DFT-r2SCAN predicts that the (110) surface of Zr2VAl3 [Cmcm] has a surface energy of 1.82 J/m2.
r2SCAN+rVV10 predicts that the (2-1-16) facet of trigonal Tl4Cu5Sc9S18 [P31m] (remark: may be polar) has a surface energy of 0.66 J/m2.
DFT-r2SCAN gives the (110) surface of Tl3TaS4 [I-43m] a surface energy of 0.13 J/m2.
DFT-r2SCAN gives the (0001) surface of TmAl2Ge2 [P-3m1] a surface energy of 0.83 J/m2.
r2SCAN+rVV10 predicts that the (100) facet of orthorhombic ZrNiGe [Pnma] (NSP calculation) has a surface energy of 2.55 J/m2.
r2SCAN+rVV10 predicts that the (110) facet of cubic LiRhAl2 [Fm-3m] has a surface energy of 1.62 J/m2.
DFT-r2SCAN gives the (010) facet of monoclinic Ag4MgCd8In3Se15I [Pm] a surface energy of 0.33 J/m2.
r2SCAN+rVV10 gives the (100) facet of monoclinic GdAg11AlAs3Se16 [Pm] (remark: perhaps lowered by a distortion) a surface energy of 0.38 J/m2.
r2SCAN+rVV10 predicts that the (01-1) facet of triclinic ZrBr2 [P-1] has a surface energy of 0.28 J/m2.
DFT-r2SCAN gives the (10-1) facet of monoclinic LiSc2(SH)S3 [Pm] a surface energy of 0.50 J/m2.
r2SCAN+U predicts that the (102) surface of CrWO4 [P21/c] has a surface energy of 1.50 J/m2.
r2SCAN+rVV10 predicts that the (211) facet of tetragonal CdAs2 [I4_122] (remark: may be polar) has a surface energy of 0.79 J/m2.
DFT-r2SCAN gives the (111) facet of inverse perovskite La3InN a surface energy of 1.05 J/m2.
DFT-r2SCAN predicts that the (10-10) facet of trigonal MgHfAs2 [P-3m1] has a surface energy of 1.03 J/m2.
DFT-r2SCAN predicts that the (110) facet of monoclinic ordered In0.5GaAl0.5O3 [C2/c] has a surface energy of 1.13 J/m2.
r2SCAN+rVV10 predicts that the (110) facet of tetragonal Ag2PbBeS4 [I-4] (remark: may be polar) has a surface energy of 0.61 J/m2.
DFT-r2SCAN predicts that the (001) facet of monoclinic Ca7La4Ge6 [C2/m] has a surface energy of 0.72 J/m2.
r2SCAN+rVV10 predicts that the (31-1) facet of monoclinic TlF3·H2O [Cm] has a surface energy of 0.52 J/m2.
DFT-r2SCAN gives the (310) surface of Sc3Ni6Si2 [Im-3m] (no spin) a surface energy of 2.16 J/m2.
DFT-r2SCAN predicts that the (10-1) facet of monoclinic Al3RuO6 [C2] has a surface energy of 1.85 J/m2.
DFT-r2SCAN predicts that the (010) facet of orthorhombic CaTiN2 [Pmmn] has a surface energy of 1.28 J/m2.
r2SCAN+rVV10 predicts that the (10-10) surface of LiPtSc6I12 [R-3] has a surface energy of 0.26 J/m2.
DFT-r2SCAN gives the (110) facet of tetragonal SrBeF4 [I4_1/amd] a surface energy of 0.56 J/m2.
DFT-r2SCAN gives the (101) facet of monoclinic La2GaN3 [C2/c] a surface energy of 1.07 J/m2.
DFT-r2SCAN gives the (101) facet of tetragonal NdOsSi3 [I4mm] a surface energy of 1.56 J/m2.
r2SCAN+rVV10 gives the (101) facet of tetragonal CaSnTe2 [I4_1/amd] a surface energy of 0.50 J/m2.
r2SCAN+U+rVV10 gives the (0001) surface of Mn13Ge2I24 [P-3] a surface energy of 0.11 J/m2.
DFT-r2SCAN gives the (110) facet of tetragonal ZrNbN2 [P4/nmm] a surface energy of 1.37 J/m2.
r2SCAN+rVV10 gives the (105) facet of tetragonal ZrSe [I4_1md] a surface energy of 1.80 J/m2.
DFT-r2SCAN gives the (121) surface of Fe9Ga [P4/m] a surface energy of 2.32 J/m2.
DFT-r2SCAN gives the (4-1-32) facet of rhombohedral MgW6O12 [R-3] a surface energy of 1.60 J/m2.
DFT-PBEsol gives the (101) facet of orthorhombic Li4Ta3W4Re3N16 [Amm2] (remark: may be polar) a surface energy of 2.35 J/m2.